Computed values

crystal, space group, system, method, remark, result
ordered W0.5Mo0.5S2, -, "neutral S vacancy defect (next to 2 Mo and 1 W) in a sheet, 36-site supercell", DFT-PBE, -, IP 5.75 eV
rhombohedral iron nickel arsenide FeNiAs4, R-3m, -, PET-OMat-S (machine-learned potential), -, cell volume per atom 16.2 Å^3/atom
ilmenite-type magnesium titanate(11-20) surface, -, 5.1 Å thick film, PET-OMAD-S (machine-learned potential), -, surface energy σ 1.25 J m⁻²
hexagonal scandium iron antimonide Sc6FeSb2, P-62m, -, DFT-PBEsol, -, formation energy per atom -0.62 eV per atom
trigonal ordered GaTe0.5Se0.5, P3m1, "ultrathin sheet, 2 ML", PBE+D3(BJ), -, mean distance to the closest neighbouring atom 2.518 Å; vertical height h between the lowest and highest atoms 13.01 Å; mean interlayer distance 8.096 Å
monoclinic calcium indium nitride Ca2InN, P2_1/m, "O substituting for N, 1-in-8 replacement", DFT-PBE, -, ΔE_sub -4.28 eV
Bi2InSbTe6, -, "Ti substituting for Bi (site 2 of 2) in a sheet, 1-in-4 replacement", DFT-PBEsol, doubtful, ΔE_sub -1.09 eV
orthorhombic Sn3SbAs2, Immm, -, DFT-r2SCAN, -, density of states N(E) averaged over approximately EF ± 0.4 eV 0.404 states/eV per atom
aluminum nitride (AlN), -, "neutral Al self-interstitial, 48-site supercell, μ_Al at the Al-rich limit", DFT-PBE, doubtful: it includes the strain energy of another functional's geometry, defect formation energy 9.93 eV
rhombohedral hafnium zirconium titanium sulfide HfZrTiS6, R3, "ultrathin sheet, 1-layer-thick film", r²SCAN+D3(BJ), -, me* 0.58 m0
rhombohedral ruthenium iridium oxide Ru3IrO8, R-3, -, r²SCAN+SOC, "doubtful: the average over energy may be far from the value at the Fermi level itself, and can even change the other way", density of states N(E) averaged over approximately EF ± 0.4 eV 0.473 states/eV per atom
trigonal La2Pd2Pt2Ga3Al3, P-3m1, -, DFT (LDA), -, density of states N(E) averaged over approximately EF ± 0.4 eV 0.428 states/eV per atom